We ran PBEsol with a finer k-mesh on r2SCAN+rVV10 geometries on a shorted parallel-plate capacitor made of (0001)-oriented WZ Al0.67Sc0.33N and (111)-oriented, silicon-terminated NiSi2 electrodes (8 cation planes thick, ordered alloy with zigzag chains of the rarer cation, fluorite-type NiSi2 strained to fit the film, abrupt single-domain model, polarized from bottom to top, with one N moved from the film's outermost layer into the electrode at the bottom interface, one per 83 Å², neutral cell) (remark: not checked against measurements; an electrode reconstructed; the defect is spread over several sites) and found that its energy change on moving that nitrogen atom into the electrode is 2.50 eV.
We ran r2SCAN+rVV10 on a shorted capacitor of wurtzite Al0.67Sc0.33N (0001) between Si-ended CoSi2(111) electrodes (8 cation planes thick, ordered alloy with zigzag chains of the rarer cation, fluorite-type CoSi2 strained to fit the film, abrupt single-domain model, polarized from bottom to top, with one N moved from the film's outermost layer into the electrode at the top interface, one per 83 Å², neutral cell) (remark: not checked against measurements; an electrode reconstructed) and found that its energy change on moving that nitrogen atom into the electrode is 4.63 eV, its Bader electron transfer from the defect to the bottom electrode atoms is -0.13, its Bader electron transfer from the defect to the top electrode atoms is -1.35, its Bader charge of the moved N is -2.18 e and its depth of the moved N past the electrode's first metal plane is 2.61 Å.
We ran RPBE on r2SCAN+rVV10 geometries on a wurtzite AlN(0001) capacitor with shorted IrAl(110) electrodes (8 cation planes thick, CsCl-type IrAl strained to fit the film, abrupt single-domain model, polarized from bottom to top, with one N moved from the film's outermost layer into the electrode at the bottom interface, one per 83 Å², neutral cell) (remark: not checked against measurements; the electrode is strained by up to 5.8%; an electrode reconstructed) and found that its energy change on moving that nitrogen atom into the electrode is 3.82 eV.
We ran PBEsol with a finer k-mesh on r2SCAN+rVV10 geometries on a wurtzite AlN(0001) capacitor with shorted MoSi2(110) electrodes (8 cation planes thick, tetragonal MoSi2 strained to fit the film, abrupt single-domain model, polarized from bottom to top, with one N moved from the film's outermost layer into the electrode at the top interface, one per 75 Å², neutral cell) (remark: not checked against measurements; an electrode reconstructed; includes the electrode's rearranging) and found that its energy change on moving that nitrogen atom into the electrode is 4.25 eV.